First-principles data

LaZn2GaGe in Imm2, (100) surface, 8.5 Å film / HSE (remark: doubtful) / N(E) within ~0.2 eV of E_F: 0.376 states/eV per atom
rhombohedral CaSbF6(10-10) slab in R-3, 8.7 Å thick / HSE (remark: doubtful: the cells may differ in a second way, such as a distortion that only some of them made, so their differences needn't come from the stated change) / N(E) within ~0.2 eV of E_F: 0.134 states/eV per atom
rhombohedral In4CuPt2(10-11) slab in R-3m, 3.7 Å thick / r²SCAN / N(E) within ~0.2 eV of E_F: 0.516 states/eV per atom
monoclinic RuLaSi2(010) slab in P2_1/m, 6.1 Å thick / HSE / N(E) within ~0.2 eV of E_F: 0.299 states/eV per atom
tetragonal SnWV in I4/mmm / HSE / N(E) within ~0.2 eV of E_F: 0.634 states/eV per atom
MgCoZn12 in C2/m, (110) surface, 11.7 Å film / r²SCAN / N(E) within ~0.2 eV of E_F: 0.294 states/eV per atom
hexagonal MoTaSi(10-10) slab in P-62m, 17.9 Å thick / rev-vdW-DF2 / N(E) within ~0.2 eV of E_F: 0.482 states/eV per atom
Pd2PtCo3, slab cut parallel to the (100) plane, around 11 Å in thickness, indices relative to the ordered structure's axes / optB88-vdW / N(E) within ~0.2 eV of E_F: 1.166 states/eV per atom / spin polarization P close to the Fermi level: -72.00 % / maximum local spin moment: 1.960 Bohr magnetons
HfRhPdSn in F-43m, (110) surface, 4.6 Å film / HSE / N(E) within ~0.2 eV of E_F: 0.522 states/eV per atom
NiTiGe, slab cut parallel to the (110) plane, thickness ≈ 8 Å, indices referred to the ordered cell, Sn substituted for the outermost Ge / GGA-PBEsol / N(E) within ~0.2 eV of E_F: 0.687 states/eV per atom
GaRuMg, slab cut parallel to the (110) plane, ≈14 Å thick, Ga → In substitution at the outermost Ga sites / SG4 / N(E) within ~0.2 eV of E_F: 0.648 states/eV per atom
tetragonal PdRhLaSi2(100) slab in I-4m2, 8.3 Å thick / r2SCAN+SOC / N(E) within ~0.2 eV of E_F: 0.462 states/eV per atom
tetragonal In2ZnPd2(100) slab in P4/mbm, 6.9 Å thick / HSE (remark: doubtful) / N(E) within ~0.2 eV of E_F: 0.370 states/eV per atom
Bi2SnBa, slab cut parallel to the (001) plane, thickness ≈ 9 Å, indices referred to the ordered cell, Sb substituted for the outermost Bi / GGA-PBEsol / N(E) within ~0.2 eV of E_F: 0.635 states/eV per atom
AlMn2Mo, slab cut parallel to the (110) plane, slab thickness of about 8 Å / r²SCAN (remark: doubtful) / N(E) within ~0.2 eV of E_F: 0.883 states/eV per atom / spin polarization P close to the Fermi level: 16.22 % / maximum local spin moment: 2.861 Bohr magnetons
Al5RhRu4, slab cut parallel to the (110) plane, ≈9-Å-thick layer, film plane {310} in the underlying cubic frame, outermost Al exchanged for Ga / GGA-PBEsol / N(E) within ~0.2 eV of E_F: 0.867 states/eV per atom
tetragonal Ga2Ti2Y(100) slab in I4/mmm, 6.0 Å thick / HSE (remark: doubtful: the cells may be in different spin or electronic states, so their differences needn't come from the stated change) / N(E) within ~0.2 eV of E_F: 0.471 states/eV per atom / spin polarization P close to the Fermi level: -10.45 % / maximum local spin moment: 1.615 Bohr magnetons
trigonal Ni3PdGeSi(11-20) slab in P3m1, 5.9 Å thick / HSEsol / N(E) within ~0.2 eV of E_F: 0.460 states/eV per atom
PdAu in Pmma / MS1 / N(E) within ~0.2 eV of E_F: 0.783 states/eV per atom / average band velocity magnitude at E_F: 3.639 10⁵ m/s
Mg5Ga4Al4 in I4/m, (110) surface, 7.7 Å film / BEEF-vdW (remark: doubtful) / N(E) within ~0.2 eV of E_F: 0.373 states/eV per atom
monoclinic Sn3TaS4Se4 in Pm, nanosheet, N = 2 layers / rVV10 (remark: doubtful) / N(E) within ~0.2 eV of E_F: 0.249 states/eV per atom
Hf2Si, slab cut parallel to the (10-10) plane, ≈12 Å thick, Hf → Ta substitution at the outermost Hf sites / HSE12s / N(E) within ~0.2 eV of E_F: 0.606 states/eV per atom
trigonal TiLiTe2(10-10) slab in P-3m1, 10.1 Å thick / r²SCAN / N(E) within ~0.2 eV of E_F: 0.330 states/eV per atom / spin polarization P close to the Fermi level: 99.03 % / maximum local spin moment: 1.306 Bohr magnetons
ZrIn2Al in I4/mmm, (100) surface, 4.1 Å film / r2SCAN+D3(BJ) (remark: doubtful) / N(E) within ~0.2 eV of E_F: 0.766 states/eV per atom